1. Cu (space group Fm-3m), interstitial Br, another low site, Br takes a site of Cu and pushes that atom out, Br next to 9 Cu, host Cu displaced off the lattice sites, 0.53 Å from the nearest ideal Cu site: r2SCAN meta-GGA minimum Br-Cu distance 2.29 Å